Calculations on COH* → OH* + C* on Si-terminated NbSi₂(101̄2) with rev-vdW-DF2 (remark: not checked against measurements) yield a reaction energy (each species adsorbed separately) of -1.31 eV.
With hybrid DFT (HSE06), we obtain for interstitial W in ZnTe [F-43m] (with the pure elements as reservoirs) (remark: a lower state may be missing; a hybrid suits this metal reservoir poorly; not checked against measurements) a formation energy with Fermi level at valence band top (charge -2) of 10.17 eV.
With HSE06 on r2SCAN geometries, we obtain for an O atom (bonded to 2 In and 1 Ga at 1.87 to 2.16 Å) in a-InGaZnO (In:Ga:Zn = 2:1:1) (melt-quench model no. 5, without defects) (remark: such values missed their lab check; a learned potential made the glass) a quadrupole coupling C_Q of ¹⁷O of 4.70 MHz.
Calculations on the gas-phase reaction InCl3 + H2O → InCl2(OH) + HCl with r2SCAN-D4//PBE0-D3(BJ) (remark: not checked against measurements) yield a reaction enthalpy at 298 K of 76.3 kJ/mol.
With r2SCAN+rVV10, we obtain for single Au atom on freestanding h-BN monolayer with a 21.8° tilt grain boundary of pentagon-heptagon (5-7) pairs containing B-B bonds (at the site where it settles coming from above) a Bader charge of Au of -0.28 e, a Hirshfeld moment of Au of 0.51 μB, a net spin moment of 1 μB and a shortest Au-B distance of 2.20 Å.
Calculations on Ga/F co-substituted polar orthorhombic ZrO₂, Ga at 12.5% of the cation sublattice and F at 6.25% of the anion sublattice (stress-free, single Zr₂₈Ga₄O₆₀F₄ special quasirandom structure, collective polarization reversal through the Pbcm intermediate with oxygen crossing the cation planes) with DFT-PBEsol (remark: the same calculation in r2SCAN+rVV10 missed its lab check; real films switch at far lower fields) yield an intrinsic coercive field from the path's steepest slope (forward) of 12.0 MV/cm and an intrinsic coercive field from the path's steepest slope (backward) of 11.9 MV/cm.
Calculations on a surface Ru atom (bonded to 6 Al and 4 Ru, and to F of the adsorbate; level with the adsorbate-free surface's top heavy atom; one of 2 alike) beside reacted SiF4 (split into F3Si (on Ru) and F (on Al and Ru)) on RuAl(110) (clean surface) (coverage 1.00 × 10¹⁴ cm⁻²) with PBEsol ΔSCF on r2SCAN+rVV10 geometries (remark: its lab check passed, but had no case like this; its calibration, in a metal, may not carry over; other products may be lower) yield a core-level Ru 3d5/2 binding energy (from the Fermi level, calibrated to one measured line) of 278.56 eV.
Calculations on the reaction CHNH2* → CHNH* + H* on Al-terminated Al3Ti(110) with harmonic transition-state theory on optB88-vdW//rev-vdW-DF2 (remark: the same calculation in rev-vdW-DF2 missed its lab check on barriers) yield a log10 of the forward rate constant in s⁻¹ (200 °C) of 4.4, a log10 of the forward rate constant in s⁻¹ (300 °C) of 5.8, a log10 of the forward rate constant in s⁻¹ (400 °C) of 6.9 and a log10 of the backward rate constant in s⁻¹ (300 °C, per site at unit coverages) of 2.2.
Calculations on the gas-phase dissociation SrCl → Sr + Cl with ωB97M-V//ωB97X-D3(BJ) (remark: not checked against measurements) yield a bond dissociation energy at 0 K of 4.15 eV.
With ωB97M-V/SMD//B3LYP-D4 with 12 explicit outer waters and a learned potential's vibrations, we obtain for the aqueous conversion of [Si(C2H3O2)2(OH)2(H2O)] (trigonal bipyramidal, singlet, ligand bound by 2 carboxyl O) to [Si(C2H3O2)2(OH)2] (tetrahedral, singlet, ligand bound by 2 carboxyl O) (balanced by liquid water; ligand, in any protonation state: acetate) (remark: not checked against measurements; unsure by about 10 kJ/mol) a standard Gibbs energy change at 25 °C of 2.0 kJ/mol.
With DFT (r2SCAN), we obtain for H_i in low-density a-InGaZnO₄ (ρ = 4.75 g/cm³) (+1 charge, hydroxyl H on an O linked to Ga at 1.87 Å and In at 2.19, 2.60 Å, next O at 1.71 Å from H) (remark: a learned potential made the glass; this method's wavenumbers just missed their lab check) a harmonic O-H stretch wavenumber of 3170 cm-1, a O-H bond length of 0.993 Å and a Bader charge of H of 0.63 e.
With DD-PBE0 on HSE06 geometries, we obtain for substitutional Al next to substitutional Zn (Al_Si–Zn_Si) in diamond cubic elemental silicon [Fd3̄m] (charge 0, spin 1/2, about Cs symmetry, nucleus: Al with 3 Si at 2.40 to 2.41 Å and 1 Zn at 2.88 Å, part of the defect, 4.02 Å from the atom with the most spin) (remark: the cell is far too small for this state) a quadrupole coupling eQVzz/h of ²⁷Al of 27.0 MHz and a net spin on the atom (in its Voronoi cell) of 0.013 electrons.
With a mean-field microkinetic model on optB88-vdW//rev-vdW-DF2 (worse than guessing on published processes), we obtain for Rh deposition on an Rh(211) substrate by thermal ALD with sequential exposures to Rh(CH₂CHCH₂)(CO)₂ and then O₃ (doses: 10 Pa for 2 s then 100 Pa for 10 s, with 5 s purges) (remark: this model missed its lab check; every site acts as a step edge in the model; the precursor already loosens a ligand as it lands; the model has no sink for the precursor's carbon, so any that stays limits growth; saturation is unsure, as dense layers rebuild the surface; no growth of Rh, with solid RhO2 favoured; that may be false, as this functional puts deposition too far uphill) a net Rh growth per cycle (100 °C) of 0.00 atoms/nm².
With r2SCAN + dilute-defect thermodynamics, we obtain for Si on Ca's site in CaSi [Cmcm] (remark: not checked against measurements; uses lower magnetic states in which it wasn't relaxed) an effective (Arrhenius) formation energy at 300 °C (stoichiometric crystal) of 2.32 eV, an effective (Arrhenius) formation energy at 300 °C (0.2 at.% excess Ca) of 5.13 eV and an effective (Arrhenius) formation energy at 300 °C (0.2 at.% excess Si) of -0.01 eV.
With HSE06-D3(BJ)//r2SCAN+rVV10, we obtain for the reaction O-H* + AlMe2(OiPr) → O-AlMe2* + iPrOH (AlMe2(OiPr) = isopropoxodimethylaluminium) on amorphous Al2O3 with 7.2 OH per nm² (1.11 nm² cell) (remark: not checked against measurements; includes a surface proton's move; one patch of a glass that a learned potential made; the slab has a lower form) a reaction energy (from the separated reactants to the adsorbed products) of -2.41 eV, a reaction energy (from the separated reactants to the separated products) of -1.85 eV and a desorption energy of the gaseous product of 0.56 eV.
Calculations on a near-interface Ge dangling bond backed by three Ge, Al₂O₃ on Ge(001) (0.6 Å into the Ge from interface 2, the lower (001) face of Ge against Al2O3, total charge +1, reaction: Ge-H + H on an anion → bare Ge + H2) with HISS (remark: one path at one site in one model; the end was held apart, and is no minimum; the path dips below its start; the reactants have a lower arrangement; not checked against measurements) yield a reaction energy (final less initial state) of 2.34 eV.